DFT results

low-density non-crystalline InGaZnO4 (mass density 5.24 g/cm³), In atom (bonded to 5 O at 2.07 to 2.29 Å), no defects, quench #5 by r2SCAN (remark: such values missed their lab check, which had only other elements; a learned potential made the glass) => ¹¹⁵In quadrupolar coupling constant C_Q -174 MHz, electric-field-gradient (EFG) asymmetry η 0.41